a parallel bilayer of InSe sliding from AbbA BccB to AbbA CaaC stacking (under a vertical pressure of 0.5 GPa, sites lettered from the bottom, anions in capitals) was studied in r²SCAN+rVV10 (remark: not checked against measurements), where its energy per unit length of a shear soliton (FK model) equals 0.745 eV/nm, its tensile DW energy (FK model) equals 1.253 eV/nm and its Frenkel–Kontorova width of a tensile-type domain wall equals 5.30 nm.
Within optB86b-vdW, an antiparallel-stacked ZrSe2 bilayer (interlayer sliding, AbC AcB → AbC BaC) (vertical pressure Pz = 8 GPa, site labels in bottom-up order, uppercase anions) (remark: not checked against measurements; sensitive to the choice of valence shells) is found to have an energy per unit length of a shear soliton (FK model) of 1.308 eV/nm, a tensile DW energy (FK model) of 2.058 eV/nm and a Frenkel–Kontorova width of a tensile-type domain wall of 3.21 nm.
Within DFT-LDA, bilayer α-In2Se3 (tetrahedral sides facing each other) sliding from AcBbA BcCaB to AcBbA CaAbC stacking (vertical pressure Pz = 0.5 GPa, site labels in bottom-up order, uppercase anions) (remark: not checked against measurements; a layer's own planes slip at some shifts, so it may keep its form only by symmetry) is found to have an energy per unit length of a shear soliton (FK model) of 0.745 eV/nm, a tensile DW energy (FK model) of 1.387 eV/nm and a Frenkel–Kontorova width of a tensile-type domain wall of 5.38 nm.
Within rev-vdW-DF2, parallel bilayer WSe2 on the sliding pathway with initial state AbA BcB and final state AbA CaC (in-plane lattice strained -4% along both axes, site letters run upward, cations lowercase and anions uppercase) (remark: not checked against measurements; sensitive to the choice of valence shells) is found to have an energy per unit length of a shear soliton (FK model) of 1.019 eV/nm, a tensile DW energy (FK model) of 1.587 eV/nm and a Frenkel–Kontorova width of a tensile-type domain wall of 7.58 nm.
an antiparallel bilayer of SnS2 sliding from AbC AcB to AbC BaC stacking (under a vertical pressure of 4 GPa, sites lettered from the bottom, anions in capitals) was studied in rev-vdW-DF2 (remark: not checked against measurements; sensitive to the choice of valence shells), where its energy per unit length of a shear soliton (FK model) equals 1.290 eV/nm, its tensile DW energy (FK model) equals 2.088 eV/nm and its Frenkel–Kontorova width of a tensile-type domain wall equals 3.20 nm.
Within optB86b-vdW, parallel bilayer WS2 on the sliding pathway with initial state AbA BcB and final state AbA CaC (in-plane lattice strained -1% along both axes, site letters run upward, cations lowercase and anions uppercase) (remark: not checked against measurements; sensitive to the choice of valence shells) is found to have an energy per unit length of a shear soliton (FK model) of 0.986 eV/nm, a tensile DW energy (FK model) of 1.565 eV/nm and a Frenkel–Kontorova width of a tensile-type domain wall of 7.14 nm.
a sliding parallel H-MoTe2 bilayer (initial stacking AbA BcB, final stacking AbA CaC) (stacking notation starts at the bottom, capitals mark anions) was studied in r²SCAN+rVV10 (remark: not checked against measurements), where its energy per unit length of a shear soliton (FK model) equals 0.832 eV/nm, its tensile DW energy (FK model) equals 1.339 eV/nm and its Frenkel–Kontorova width of a tensile-type domain wall equals 5.90 nm.
an antiparallel bilayer of HfSe2 sliding from AbC AcB to AbC BaC stacking (sites lettered from the bottom, anions in capitals) was studied in DFT-LDA (remark: not checked against measurements), where its energy per unit length of a shear soliton (FK model) equals 0.639 eV/nm, its tensile DW energy (FK model) equals 1.002 eV/nm and its Frenkel–Kontorova width of a tensile-type domain wall equals 7.12 nm.
parallel bilayer MoS2 on the sliding pathway with initial state AbA BcB and final state AbA CaC (in-plane lattice strained -2% along both axes, site letters run upward, cations lowercase and anions uppercase) was studied in r²SCAN+rVV10 (remark: not checked against measurements), where its energy per unit length of a shear soliton (FK model) equals 0.947 eV/nm, its tensile DW energy (FK model) equals 1.538 eV/nm and its Frenkel–Kontorova width of a tensile-type domain wall equals 7.27 nm.
Within r²SCAN+rVV10, a parallel bilayer of WSi2N4 sliding from AbBcBbA BcCaCcB to AbBcBbA CaAbAaC stacking (stacking notation starts at the bottom, capitals mark anions) (remark: not checked against measurements) is found to have an energy per unit length of a shear soliton (FK model) of 1.699 eV/nm, a tensile DW energy (FK model) of 2.832 eV/nm and a Frenkel–Kontorova width of a tensile-type domain wall of 12.24 nm.
Within DFT-LDA, a bilayer of WSSe (S-W-Se from the bottom) on WSSe (Se-W-S from the bottom) sliding from AbA BcB to AbA CaC stacking (stacking notation starts at the bottom, capitals mark anions) (remark: not checked against measurements) is found to have an energy per unit length of a shear soliton (FK model) of 1.117 eV/nm, a tensile DW energy (FK model) of 1.753 eV/nm and a Frenkel–Kontorova width of a tensile-type domain wall of 5.95 nm.
an antiparallel bilayer of PtS2 sliding from AbC AcB to AbC BaC stacking (under a vertical pressure of 1 GPa, sites lettered from the bottom, anions in capitals) was studied in optB86b-vdW (remark: not checked against measurements; sensitive to the choice of valence shells), where its energy per unit length of a shear soliton (FK model) equals 1.065 eV/nm, its tensile DW energy (FK model) equals 1.773 eV/nm and its Frenkel–Kontorova width of a tensile-type domain wall equals 4.26 nm.
a bilayer of α-In2Se3-type In2S3 (fourfold side up) on α-In2Se3-type In2S3 (fourfold side down) sliding from AbBcA BaCcB to AbBcA CbAaC stacking (sites lettered from the bottom, anions in capitals) was studied in DFT-LDA (remark: not checked against measurements; a layer's own planes slip at some shifts, so it may keep its form only by symmetry), where its energy per unit length of a shear soliton (FK model) equals 0.752 eV/nm, its tensile DW energy (FK model) equals 1.375 eV/nm and its Frenkel–Kontorova width of a tensile-type domain wall equals 5.93 nm.
Within optB86b-vdW, an antiparallel-stacked SnSe2 bilayer (interlayer sliding, AbC AcB → AbC BaC) (in-plane lattice strained +2% along both axes, site letters run upward, cations lowercase and anions uppercase) (remark: not checked against measurements; sensitive to the choice of valence shells) is found to have an energy per unit length of a shear soliton (FK model) of 0.822 eV/nm, a tensile DW energy (FK model) of 1.312 eV/nm and a Frenkel–Kontorova width of a tensile-type domain wall of 4.27 nm.
an antiparallel bilayer of HfS2 sliding from AbC AcB to AbC BaC stacking (at +2% biaxial strain, sites lettered from the bottom, anions in capitals) was studied in optB86b-vdW (remark: not checked against measurements; sensitive to the choice of valence shells), where its energy per unit length of a shear soliton (FK model) equals 0.649 eV/nm, its tensile DW energy (FK model) equals 0.989 eV/nm and its Frenkel–Kontorova width of a tensile-type domain wall equals 7.11 nm.
Within rev-vdW-DF2, an antiparallel-stacked PtSe2 bilayer (interlayer sliding, AbC AcB → AbC BaC) (in-plane lattice strained +4% along both axes, site letters run upward, cations lowercase and anions uppercase) (remark: not checked against measurements; sensitive to the choice of valence shells) is found to have an energy per unit length of a shear soliton (FK model) of 0.991 eV/nm, a tensile DW energy (FK model) of 1.537 eV/nm and a Frenkel–Kontorova width of a tensile-type domain wall of 4.24 nm.
parallel bilayer MoSe2 on the sliding pathway with initial state AbA BcB and final state AbA CaC (stacking notation starts at the bottom, capitals mark anions) was studied in r²SCAN+rVV10 (remark: not checked against measurements), where its energy per unit length of a shear soliton (FK model) equals 0.870 eV/nm, its tensile DW energy (FK model) equals 1.404 eV/nm and its Frenkel–Kontorova width of a tensile-type domain wall equals 6.55 nm.
a parallel BN bilayer along the Ab Bc → Ab Ca sliding path (in-plane lattice strained -2% along both axes, site letters run upward, cations lowercase and anions uppercase) was studied in DFT-LDA (remark: not checked against measurements), where its energy per unit length of a shear soliton (FK model) equals 0.728 eV/nm, its tensile DW energy (FK model) equals 1.224 eV/nm and its Frenkel–Kontorova width of a tensile-type domain wall equals 11.32 nm.